crystal & case & method & shortest C-Ru distance [Å] & Bader charge of the C solute [e] & Voronoi volume of the C solute [Å³] \\
\hline
C interstitial solute at the 86° (8 $\bar{9}$ 1 5)/(4 $\bar{3}$ $\bar{1}$ $\bar{1}$5) asymmetric GB in hcp-Ru & site ranked 2 of 84 from the most stable by a learned potential, 0.97 solute atoms per nm² & r2SCAN & 1.98 & -0.79 & 9.4 \\